| compound | space group | case | method | remark | result |
|---|---|---|---|---|---|
| AsLi<sub>3</sub> | Fm-3m | neutral V<sub>Li</sub> center (next to 8 Li), 64 atoms per supercell | PBE | doubtful | net spin magnetisation per cell 0.207 μ_B; maximum atom-resolved spin moment 0.006 μ_B |
| AlFeLa<sub>2</sub>O<sub>6</sub> | R-3 | Hg<sub>Al</sub> center, substitution level 1/4 | PBEsol | - | net spin magnetisation per cell 13 μ_B; maximum atom-resolved spin moment 3.256 μ_B |
| GeO<sub>4</sub>Ti | Pnc2 | Bi<sub>Ti</sub> center, substitution level 1/4 | RPBE | doubtful | net spin magnetisation per cell 0.174 μ_B; maximum atom-resolved spin moment 0.032 μ_B |
| Hf2Zr3S10 | - | P substituting for S (site 2 of 5) in a sheet, 1 in 20 | PBE | doubtful | net spin magnetisation per cell 0.324 μ_B; maximum atom-resolved spin moment 0.055 μ_B |
| CaSiSr | Pnma | neutral V<sub>Sr</sub> center, 24 atoms per supercell | PBEsol | doubtful | net spin magnetisation per cell 0.279 μ_B; maximum atom-resolved spin moment 0.017 μ_B |
| beta-O<sub>5</sub>V<sub>2</sub> | - | neutral Vac<sub>V</sub> center (9-fold site), 28 atoms per supercell | PBE+D3(BJ) | doubtful | net spin magnetisation per cell 2.997 μ_B; maximum atom-resolved spin moment 0.859 μ_B |
| AlAsGa<sub>3</sub>P<sub>3</sub> | R3m | neutral Ga<sub>P</sub> center, 32 atoms per supercell | PBEsol | doubtful: the moment doesn't fit the electron count, so bands are partly filled on this k-mesh | net spin magnetisation per cell 0.869 μ_B; maximum atom-resolved spin moment 0.145 μ_B |
| vacancy-ordered double perovskite Cl<sub>6</sub>Rb<sub>2</sub>Sn | Fm-3m | Al<sub>Sn</sub> center, substitution level 1/4 | PBEsol | doubtful | net spin magnetisation per cell 0.500 μ_B; maximum atom-resolved spin moment 0.049 μ_B |
| GeN<sub>8</sub>Si<sub>5</sub> | Pm | neutral V<sub>Si</sub> center (site 4 of 5), 28 atoms per supercell | AM05 | doubtful: the moment doesn't fit the electron count, so bands are partly filled on this k-mesh | net spin magnetisation per cell 3.814 μ_B; maximum atom-resolved spin moment 0.744 μ_B |
| YSc2In2N5 | I4mm | Ti substituting for Sc (site 2 of 2), 25% Ti | PBEsol | doubtful | net spin magnetisation per cell 0.279 μ_B; maximum atom-resolved spin moment 0.150 μ_B |
| Al<sub>2</sub>O<sub>4</sub>Zn spinel | Fd-3m | Ga<sub>Zn</sub> center, Ga doping level: 25% | r2SCAN | doubtful | net spin magnetisation per cell 0.375 μ_B; maximum atom-resolved spin moment 0.126 μ_B |
| BiGeSb<sub>3</sub>Te<sub>7</sub> | P3m1 | neutral V<sub>Sb</sub> center (site 2 of 3), 36 atoms per supercell | rev-vdW-DF2 | doubtful | net spin magnetisation per cell 0.024 μ_B; maximum atom-resolved spin moment 0.001 μ_B |
| LuNbSe<sub>4</sub> | P-6m2 | Ti<sub>Nb</sub> center, (0001)-oriented, in-plane biaxial strain of -1%, 1 of 4 sites doped | vdW-DF-cx | doubtful | net spin magnetisation per cell 0.008 μ_B |
| Bi<sub>2</sub>ITe | R-3m | Cl<sub>Te</sub> center, Cl doping level: 12.5% | r²SCAN+D3(BJ) | doubtful: the moment doesn't fit the electron count, so bands are partly filled on this k-mesh | net spin magnetisation per cell 0.778 μ_B; maximum atom-resolved spin moment 0.085 μ_B |
| O<sub>3</sub>PbSn<sub>2</sub> | P4/nmm | In<sub>Sn</sub> center (site 2 of 2), substitution level 1/8 | PBEsol | doubtful | net spin magnetisation per cell 0.355 μ_B; maximum atom-resolved spin moment 0.108 μ_B |
| SbOBr | P4/nmm | neutral Br vacancy, 24-atom cell | PBE+D3(BJ) | doubtful: the moment doesn't fit the electron count, so bands are partly filled on this k-mesh | net spin magnetisation per cell 0.626 μ_B; maximum atom-resolved spin moment 0.037 μ_B |
| 3R-CuO<sub>2</sub>Rh | - | Pd<sub>Rh</sub> center, Pd doping level: 25% | PBEsol | doubtful | net spin magnetisation per cell 0.446 μ_B; maximum atom-resolved spin moment 0.227 μ_B |
| ClHNa<sub>2</sub> | C2/m | Se<sub>Cl</sub> center, +0.5% (10-10) biaxial strain ({211} of the parent cubic lattice), 1 out of 9 replaced | PBE+D3(BJ) | - | net spin magnetisation per cell 1 μ_B; maximum atom-resolved spin moment 0.882 μ_B |
| Mg<sub>2</sub>O<sub>3</sub>Zn | P-1 | neutral V<sub>Mg</sub> center (site 1 of 2), 24 atoms per supercell | PBEsol | doubtful: the moment doesn't fit the electron count, so bands are partly filled on this k-mesh | net spin magnetisation per cell 1.71 μ_B; maximum atom-resolved spin moment 0.235 μ_B |
| Bi<sub>2</sub>O<sub>2</sub>Se | I4/mmm | Sn<sub>Bi</sub> center, substitution level 1/10 | PBE | doubtful: the moment doesn't fit the electron count, so bands are partly filled on this k-mesh | net spin magnetisation per cell 0.777 μ_B; maximum atom-resolved spin moment 0.166 μ_B |
| S<sub>7</sub>SeW<sub>4</sub> | P3m1 | neutral V<sub>W</sub> center (site 4 of 4), 48 atoms per supercell | r²SCAN+rVV10 | doubtful: the moment doesn't fit the electron count, so bands are partly filled on this k-mesh | net spin magnetisation per cell 0.536 μ_B; maximum atom-resolved spin moment 0.097 μ_B |
| Ta2O5 | Pbam | As substituting for O (site 1 of 3), 1 in 20 | PBE | - | net spin magnetisation per cell 1 μ_B; maximum atom-resolved spin moment 0.398 μ_B |
| CsHg<sub>4</sub>K<sub>3</sub>Sb<sub>4</sub> | P2/m | In<sub>Hg</sub> center (site 1 of 2), In doping level: 12.5% | PBEsol | doubtful | net spin magnetisation per cell 0.334 μ_B; maximum atom-resolved spin moment 0.034 μ_B |
| Al<sub>3</sub>AsP<sub>2</sub> | P3m1 | Te<sub>As</sub> center, substitution level 1/4 | PBEsol | doubtful | net spin magnetisation per cell 0.003 μ_B; maximum atom-resolved spin moment 0.000 μ_B |
| Cl<sub>5</sub>KNa<sub>4</sub> | C2/m | Cd<sub>Na</sub> center (site 1 of 2), substitution level 1/12 | SCAN | - | net spin magnetisation per cell 1 μ_B; maximum atom-resolved spin moment 0.377 μ_B |
| Al<sub>2</sub>AsP | R3m | neutral V<sub>P</sub> center, in-plane biaxial strain of -1%, (0001) orientation (pseudocubic {111}), 28-atom simulation cell | PBE | - | net spin magnetisation per cell 1 μ_B; maximum atom-resolved spin moment 0.055 μ_B |
| Ba3TiMoO8 | R3m | neutral Ba vacancy (6-fold site), 26-atom cell | revPBE | - | net spin magnetisation per cell 2 μ_B; maximum atom-resolved spin moment 0.482 μ_B |
| In6SbAs2P3 | P31m | Pb substituting for In (next to 1 As and 3 P), 16.7% Pb | PBE | doubtful | net spin magnetisation per cell 0.100 μ_B; maximum atom-resolved spin moment 0.013 μ_B |
| NbO<sub>10</sub>Ta<sub>3</sub> | Amm2 | As<sub>O</sub> center (site 3 of 6), substitution level 1/20 | PBE | - | net spin magnetisation per cell 1 μ_B; maximum atom-resolved spin moment 0.350 μ_B |
| eskolaite (Cr<sub>2</sub>O<sub>3</sub>) | - | neutral Cr<sub>i</sub> center, 40 atoms per supercell | PBEsol+U | doubtful: the moment doesn't fit the electron count, so bands are partly filled on this k-mesh | net spin magnetisation per cell 1.68 μ_B; maximum atom-resolved spin moment 3.025 μ_B |
| AlN<sub>4</sub>Sc<sub>3</sub> | I4/mmm | C<sub>N</sub> center (next to 1 Al and 5 Sc), substitution level 1/16 | PBEsol | doubtful | net spin magnetisation per cell 0.430 μ_B; maximum atom-resolved spin moment 0.135 μ_B |
| GeO<sub>4</sub>Zr | I-4m2 | Nb<sub>Zr</sub> center, substitution level 1/5 | LDA | doubtful: the moment doesn't fit the electron count, so bands are partly filled on this k-mesh | net spin magnetisation per cell 0.774 μ_B; maximum atom-resolved spin moment 0.405 μ_B |